According to r2SCAN+rVV10 with HSE06 band edges, Nb on Ti's site in Ba3TiS5 (I4/mcm) (in the growth that favours it most) (remark: further charges may be stable) has a formation energy at the VBM for charge state +1 of -0.82 eV, a formation energy at the VBM for charge state 0 of 0.73 eV and a formation energy at the VBM for charge state -1 of 3.15 eV. According to r2SCAN+rVV10, the (10-10) surface of BaCa2Te3 (P-3m1) (ending in Ca (out of CaTe) over Te (out of CaTe) and BaTe) has a γ$_{surf}$ of 0.82 J/m^2. At the r2SCAN level, a disordered solid solution of Sr$_{0.35}$Ba$_{0.65}$WO$_4$ (I4$_1$/a, tetragonal) shows an average first-neighbour Sr–O interatomic distance of 2.64 Å and an average first-neighbour Ba–O interatomic distance of 2.75 Å. At the r2SCAN level, the (110) surface of Bi2GeO5 (Cmc21) (ending in Bi over O and O) shows a Bi surface-atom displacement along the outward normal, referenced to the slab center of 0.12 Å. According to HSE06, the (20-1) surface of Cu2CdSnSeS3 (Cm) (ending in CdSnS2 over Cu2SeS, from the bulk band edges) has a valence band maximum below the vacuum level of 5.44 eV. According to r2SCAN+rVV10, CsScCl$_3$ (P6$_3$/mmc, hexagonal) has a distance between the nearest scandium and chlorine atoms of 2.58 Å and a distance between the nearest cesium and chlorine atoms of 3.65 Å. At the HSE06 level, a (001)-oriented surface of Mg$_2$Te$_3$O$_8$ (C2/c, monoclinic) (terminated by O over Te, from the bulk band edges) shows a CBM depth below vacuum of 1.99 eV. According to HSE06, HfS$_2$ (R-3m, rhombohedral) has a computed E$_g$ (monolayer) of 2.14 eV. At the r2SCAN level, a (001)-oriented surface of B-Ta$_2$O$_5$ (terminated by O over O) shows a γ$_{surf}$ of 1.23 J/m^2. According to r2SCAN+rVV10, a (001)-oriented surface of Ba$_2$Sr$_2$Bi$_2$O (I4/mmm, tetragonal) (terminated by Ba over Bi) has a position of filled surface states above the valence band edge of 0.24 eV and a mean in-plane tensile surface stress of 0.4 N/m. At the r2SCAN with HSE06 band edges level, beryllium-site magnesium (Mg$_{Be}$) in wurtzite BeTe (in the growth that favours it most) shows an energy of defect formation with the Fermi level at the gap centre of 0.64 eV. At the r2SCAN level, a neutral chromium-site vacancy (V$_{Cr}$) in Cr$_3$B$_4$ (Immm, orthorhombic) (site 2a at 0 0 0, Cr-rich) shows an unrelaxed defect formation energy of 2.19 eV and a change in net magnetic moment of 1.4 μB.